Calculated properties

r2SCAN+rVV10 gives potassium tetrachloroaurate (KAuCl4) (space group P21/c, monoclinic) an electron m* (∥ b) of 0.78 m_0, an effective mass of electrons at an angle of 4° to the normal of the ab plane of 1.1 m_0 and a conduction-band effective mass at 4° from the a axis of 1.6 m_0. DFT (r2SCAN) predicts that CoNi2CuN (space group P4/mmm, tetragonal) has a L* value of 71, a CIE 1976 a* coordinate of 2, a b* coordinate in CIELAB colour space of 11 and a CIELAB chroma C* of 12.